Calculated properties

- TiN (No. 225), (100) cleavage through a layer of interstitial C, C at 2.79 atoms per nm² = 1 per 4 primitive cells of the plane, no net charge, fracture between atomic planes spaced 2.12 Å, Ti+N-terminated on both sides: r2SCAN+rVV10 on r2SCAN geometries (remark: not checked against measurements; on the face the guest exchanges with a host atom) change in relaxed work of separation per C atom (bulk-to-surface segregation energy, negative if embrittling) -3.86 eV, relaxed (W_sep − W_sep,pure)/W_sep,pure -48.2 %, energy per unit cross-sectional area to cleave into two relaxed surfaces 1.852 J m-2